Computed values

We ran RPBE on Ge diffusion along the Σ5 (310)[001] symmetric tilt grain boundary in fcc Au (remark: the same calculation in r2SCAN missed its lab check) and found that its relative energy of the substitutional Ge–vacancy pair on Au sites, referenced to the most stable Ge state there is 0.08 eV and its E(Ge interstitial or interstitialcy) − E(most stable Ge state there) is 0.14 eV.